{"formula": "Se8W3Zr", "sg": "P-6m2", "xc": "GFN1-xTB (tight binding)", "remark": "doubtful: so small a gap may close between the k-points", "computed band gap [eV]": 0.02}
{"formula": "Co4Cu2NiPt", "sg": "P2/m", "xc": "LDA", "ΔH_f [eV/atom]": 0.12}